Crystal; Case; Functional; Remark; Isotropic ¹¹B hyperfine coupling constant [MHz]; b(¹¹B) (A∥ = a + 2b) [MHz]; Boron-11 quadrupole coupling constant (QCC) [MHz]; net spin within the atom's Voronoi cell [electrons]
hexagonal boron nitride; carbon-vacancy pair (C_{N}–V_{B}), at the measured lattice, charge -1, spin 1/2, about C1 symmetry, nucleus: B with 2 N at 1.44 to 1.55 Å and 1 C at 1.69 Å, 1.69 Å from the atom with the most spin; PBEsol on HSE06 geometries; a lower, rearranged state exists; -16.9; 2.36; 3.10; 0.051